First-principles data

formula; space group; system; method; work function [eV]
orthorhombic La4Ni3O10; Cmce; (001) surface plane; r2SCAN meta-GGA; 5.01
Ti2NTe2; I4/mmm; (001) surface; r2SCAN+D4; 4.91